orthorhombic ordered K0.5Na0.5Al0.5Ga0.5Te2 (I222, orthorhombic) by PET-OMAD-S+D3(BJ) (machine-learned potential) -> energy of formation -0.65 eV/atom
monoclinic NbYO4 (P2_1/c, monoclinic) by PBE -> energy of formation -3.12 eV/atom
orthorhombic GaAlInAs3 (C222_1, orthorhombic) by AM05 -> energy of formation -0.30 eV/atom
rhombohedral GaAsP2Se6 (R3, rhombohedral) by PET-OMAD-S (machine-learned potential) (remark: doubtful: it includes the strain energy of another functional's geometry) -> energy of formation -0.06 eV/atom